Within PET-OMat-S (machine-learned potential), TiNb4N5 (space group C2/m) (remark: without LO-TO splitting) is found to have a maximum zone-center phonon frequency (no LO-TO splitting) of 619 cm^-1.
hexagonal Ba2TlPCl2 (space group P-6m2) (-1.5% uniaxial strain along [1-100]) was studied in MACE-MPA-0 (machine-learned potential) (remark: without LO-TO splitting), where its maximum zone-center phonon frequency (no LO-TO splitting) equals 237 cm^-1.
Within GGA-PBEsol, monoclinic BaSrGe2Se4 (space group P2/m) (remark: without LO-TO splitting) is found to have a maximum zone-center phonon frequency (no LO-TO splitting) of 162 cm^-1.
tetragonal Sr4Au3Sb (space group I4/mmm) was studied in r²SCAN (remark: without LO-TO splitting), where its maximum zone-center phonon frequency (no LO-TO splitting) equals 149 cm^-1.
Within GGA-PBEsol, orthorhombic InAl4P4N (space group Imm2) (remark: without LO-TO splitting) is found to have a maximum zone-center phonon frequency (no LO-TO splitting) of 502 cm^-1.
Within MACE-MPA-0 (machine-learned potential), rhombohedral Rb2KHg3Sb2 (space group R-3m) (remark: doubtful: it relaxed to a cell whose proportions differ from the given one's by over 8%; without LO-TO splitting) is found to have a maximum zone-center phonon frequency (no LO-TO splitting) of 124 cm^-1.
Within GGA-PBEsol, rhombohedral B6As (space group R-3m) (remark: without LO-TO splitting) is found to have a maximum zone-center phonon frequency (no LO-TO splitting) of 1018 cm^-1.
trigonal Cd2Hg2SeTe3 (space group P3m1) was studied in MACE-MPA-0 (machine-learned potential) (remark: without LO-TO splitting), where its maximum zone-center phonon frequency (no LO-TO splitting) equals 164 cm^-1.
monoclinic Hf3Nb4N7 (space group C2/m) was studied in GGA-PBEsol (remark: without LO-TO splitting), where its maximum zone-center phonon frequency (no LO-TO splitting) equals 648 cm^-1.
Within PET-OMat-S (machine-learned potential), cubic MnIrCoSn (space group F-43m) (remark: without LO-TO splitting) is found to have a maximum zone-center phonon frequency (no LO-TO splitting) of 211 cm^-1.
Within DFT-LDA, tetragonal Zn2SeO (space group P-4m2) (remark: without LO-TO splitting) is found to have a maximum zone-center phonon frequency (no LO-TO splitting) of 527 cm^-1.
rhombohedral HgZnS2 (space group R3m) was studied in GGA-PBEsol (remark: without LO-TO splitting), where its maximum zone-center phonon frequency (no LO-TO splitting) equals 324 cm^-1.
Mg5Ni6Al (space group Immm) was studied in MACE-MPA-0 (machine-learned potential) (remark: without LO-TO splitting), where its maximum zone-center phonon frequency (no LO-TO splitting) equals 303 cm^-1.
ScGaN2 (space group P3m1) (at 3 GPa) was studied in GGA-PBEsol (remark: without LO-TO splitting), where its maximum zone-center phonon frequency (no LO-TO splitting) equals 628 cm^-1.
cubic FePd7 (space group Fm-3m) was studied in DFT-LDA (remark: without LO-TO splitting), where its maximum zone-center phonon frequency (no LO-TO splitting) equals 258 cm^-1.
orthorhombic BaRuN3 (space group Cmcm) was studied in MACE-MPA-0 (machine-learned potential) (remark: without LO-TO splitting), where its maximum zone-center phonon frequency (no LO-TO splitting) equals 1217 cm^-1.